First-principles data

r2SCAN gives Ca2Mg3Pd [#166] (remark: doubtful) a density of states within about 0.2 eV of the Fermi energy of 0.522 states/eV per atom.
WC gives Pb2Si5C [#35] a density of states within about 0.2 eV of the Fermi energy of 0.302 states/eV per atom.
N12 gives InAl3P3Bi [P3m1] a density of states within about 0.2 eV of the Fermi energy of 0.122 states/eV per atom.
vdW-DF3-opt1 predicts that ordered Ti0.5Zr0.5SnP [#99] has a density of states within about 0.2 eV of the Fermi energy of 0.511 states/eV per atom.